DFT results

r²SCAN run on amorphous InGaZnO4 of low density (5.24 g/cm³), O atom (neighbours Ga at 1.86 Å (which has 4 O), In at 2.19 Å (5 O), In at 2.33 Å (5 O), In at 2.36 Å (5 O)), defect-free, quenched sample 5 (remark: not checked against measurements; a learned potential made the glass) finished: ΔEB(O 1s, initial state) with respect to the pristine-film O average = 0.01 eV